Simulation summary

Calculations on an isolated pair of neutral K and Nb atoms (lowest electronic state found, relative to the separate atoms) with scalar-relativistic MP2 (remark: not checked against measurements; less sure, as one determinant describes the pair poorly) yield a V(r = 2 Å) of 2.552 eV, a V(r = 2.2 Å) of 1.166 eV, a V(r = 2.4 Å) of 0.376 eV and a V(r = 2.6 Å) of -0.026 eV.